{"formula": "rhombohedral perovskite LaAlO3", "case": "H_i–H_i center, +2 charge state, Ci symmetry", "xc": "RPBE at r²SCAN's lattice", "2nd shortest d(H–O) at the defect [Å]": 0.987, "H···O distance from the other of the defect's two H atoms to the nearest acceptor it faces [Å]": 1.827, "shortest H–O bond length at the defect [Å]": 0.987, "H···O distance from one of the defect's two H atoms to the nearest acceptor it faces [Å]": 1.825}
{"formula": "alpha-quartz GeO2", "sg": "P3121", "case": "point defect H_i, q = +1, point group C1", "xc": "HSE06 at r²SCAN's lattice", "bond length r(H–O) in the defect centre [Å]": 0.988, "d(H···O) from the defect H to the closest acceptor it faces [Å]": 2.002}
{"formula": "polar orthorhombic HfO2", "sg": "Pca21", "case": "Al_Hf–H_i center, q = 0, point group C1", "xc": "HSE06 at r²SCAN's lattice", "bond length r(H–O) in the defect centre [Å]": 0.974, "d(H···O) from the defect H to the closest acceptor it faces [Å]": 1.841}
{"formula": "HfZrO4", "sg": "Pc", "case": "La on Zr's site next to interstitial H, polar orthorhombic phase, Hf and Zr in alternate (001) planes, charge 0, C1 symmetry", "xc": "r2SCAN", "bond length r(H–O) in the defect centre [Å]": 0.972, "d(H···O) from the defect H to the closest acceptor it faces [Å]": 1.911, "net spin magnetic moment [μB]": 0}